Simulation summary

In$_{2}$Pd$_{4}$SnSbBi$_{2}$ (space group Cm) was studied in r²SCAN, where its density of states within about 0.4 eV of the Fermi level equals 0.372 states/eV per atom, its shear modulus (Hill average) equals 25.62 GPa, its Young's modulus (Hill average) equals 70.10 GPa, its energy of mixing from InPd2SnBi and InPd2SbBi in the C2/m structure equals 0.518 meV/atom, its Poisson's ratio (Hill average) equals 0.368 and its longitudinal speed of sound in a polycrystal equals 3.569 km/s.
Within HISS, As substituting for Si (site 2 of 4) in HfTi4Mo3Si8 (space group Pmm2) (1 in 16) is found to have a density of states within about 0.4 eV of the Fermi level of 0.337 states/eV per atom.
Within HSE, Cu6BiSbSe8 (space group Amm2) is found to have a density of states within about 0.4 eV of the Fermi level of 0.382 states/eV per atom.
Within r²SCAN, Ru$_{6}$NiAl$_{7}$ (space group R$\bar{3}$) is found to have a density of states within about 0.4 eV of the Fermi level of 0.648 states/eV per atom.
Pd$_{6}$Cu$_{2}$Ge (space group P$\bar{6}$2m) was studied in vdW-DF2, where its density of states within about 0.4 eV of the Fermi level equals 0.561 states/eV per atom.
Within rev-vdW-DF2, a substitutional Re impurity at the Ti site (ReTi) in rocksalt titanium carbide (with 3.7% rhenium) is found to have a density of states within about 0.4 eV of the Fermi level of 0.217 states/eV per atom.
Within r2SCAN+SOC, a substitutional Sb impurity at the Nb site (SbNb) in NbAu$_{2}$ (space group P6/mmm) (with 11.1% antimony) is found to have a density of states within about 0.4 eV of the Fermi level of 0.455 states/eV per atom.
Within r²SCAN, MgTi$_{3}$C (space group Pm$\bar{3}$m) is found to have a density of states within about 0.4 eV of the Fermi level of 0.579 states/eV per atom.
Within HSE, a substitutional W impurity at the vanadium site (W$_{\mathrm{V}}$) in Ti$_{5}$VC$_{3}$ (space group Cmmm) (on 1 of 4 sublattice sites) is found to have a density of states within about 0.4 eV of the Fermi level of 0.412 states/eV per atom.
Ti$_{5}$Ru$_{4}$Al (space group P4/mmm) was studied in SG4, where its density of states within about 0.4 eV of the Fermi level equals 0.605 states/eV per atom.
Within r2SCAN+D3(BJ)-ATM, a substitutional Sb impurity at the Sn site (SbSn) in HfPd$_{9}$Sn$_{2}$ (space group P4/mmm) (on 1 of 4 sublattice sites) is found to have a density of states within about 0.4 eV of the Fermi level of 0.254 states/eV per atom.
A neutral Ir vacancy in Ir2RhAl3 (space group P4/mmm) (24-atom cell) was studied in r²SCAN, where its density of states within about 0.4 eV of the Fermi level equals 0.257 states/eV per atom.
Within DFT-LDA, V$_{3}$Cr (space group P4/mmm) is found to have a density of states within about 0.4 eV of the Fermi level of 1.377 states/eV per atom.
A neutral Al antisite on the Ru site (AlRu) in RuCoCu$_{2}$Al$_{6}$ (space group P3m1) (calculated in a cell of 40 atoms) was studied in HSE, where its density of states within about 0.4 eV of the Fermi level equals 0.203 states/eV per atom.
Within HSE12s, Hf2ZrRhAu2Al3 (space group Amm2) is found to have a density of states within about 0.4 eV of the Fermi level of 0.403 states/eV per atom.
Within HSE, a substitutional Te impurity at the As site (TeAs) in Sc$_{4}$PAsSb$_{2}$ (space group P2/m) (on 1 of 4 sublattice sites) is found to have a density of states within about 0.4 eV of the Fermi level of 0.159 states/eV per atom.
Within GGA-PBEsol, a substitutional Pt impurity at the Ni site (PtNi) in WNi$_{3}$ (space group Pm$\bar{3}$n) (with 8.33% platinum) is found to have a density of states within about 0.4 eV of the Fermi level of 0.394 states/eV per atom.
A substitutional Al impurity at the Ge site (AlGe) in LaAu$_{3}$Ge (space group P1) (on 1 of 7 sublattice sites) was studied in BLYP, where its density of states within about 0.4 eV of the Fermi level equals 0.405 states/eV per atom.
orthorhombic copper germanium selenide (space group Imm2) was studied in r²SCAN, where its density of states within about 0.4 eV of the Fermi level equals 0.171 states/eV per atom.
Sc$_{3}$GaO (space group Cmcm) was studied in r²SCAN, where its density of states within about 0.4 eV of the Fermi level equals 0.630 states/eV per atom, its shear modulus (Hill average) equals 75.94 GPa, its Young's modulus (Hill average) equals 184.4 GPa, its Poisson's ratio (Hill average) equals 0.214, its longitudinal speed of sound in a polycrystal equals 6.888 km/s and its transverse speed of sound in a polycrystal equals 4.155 km/s.
Within r²SCAN, Cu substituting for Zn in Sc4AuZnGa2 (space group R-3m) (1 in 4) is found to have a density of states within about 0.4 eV of the Fermi level of 0.624 states/eV per atom.
A substitutional Al impurity at the Sn site (AlSn) in NiSn$_{4}$ (space group P4/nbm) (with 6.25% aluminum) was studied in HSE, where its density of states within about 0.4 eV of the Fermi level equals 0.360 states/eV per atom.
Ca$_{2}$Cu$_{6}$P$_{5}$ (space group I4/mmm) was studied in DFT-LDA, where its density of states within about 0.4 eV of the Fermi level equals 0.188 states/eV per atom.
Within r2SCAN+rVV10, Sc$_{3}$Ru$_{3}$Ge$_{2}$Si (space group P$\bar{6}$2m) is found to have a density of states within about 0.4 eV of the Fermi level of 0.274 states/eV per atom.